{"compound": "NbTa2C3", "space_group": "#71", "method": "GGA-PBEsol", "formation energy per atom [eV/atom]": -0.67}